At the r2SCAN+D3(BJ) level, neutral Te(Se) (site 3 of 3) in Hf₂Se₃Te (P2/m, #10) (24-atom supercell, referenced to the pure elements) shows a formation energy of 0.91 eV.
At the r2SCAN+D3(BJ)-ATM+SOC level, Nb substituting for W in Ta2W (C2/m) (1 in 12) (remark: doubtful: it includes the strain energy of another functional's geometry) shows a substitution energy of 0.23 eV.